Computed values

AlSc₃Si in Pm3̄m by PET-OMat-S (machine-learned potential) -> compression modulus 61 GPa
IrAl2 in P4/mmm by revPBE -> D(E) averaged from about 0.2 eV below to about 0.2 eV above E_F 0.315 states/eV per atom, ⟨v_F⟩ 8.613 10⁵ m/s